Calculated properties

| compound | system | functional | remark | log10(k_des/s⁻¹) for molecular desorption at 250 °C | log10(k_des/s⁻¹) for molecular desorption at 400 °C | log10(k_des/s⁻¹) for molecular desorption at 550 °C |
|---|---|---|---|---|---|---|
| amorphous SiO2 with 4.1×10¹⁴ OH/cm² | MoO2Cl2 adsorbed on a full inhibitor layer of ethanol (bound by EtOH + OH* → C2H5O* + H2O; 3.4 per nm²), 1.45 nm² cell | transition-state theory on optB88-vdW//r2SCAN+rVV10 | not checked against measurements; one patch of a glass that a learned potential made; the slab has a lower form; with estimated vibrations | 10.9 | 12.2 | 12.9 |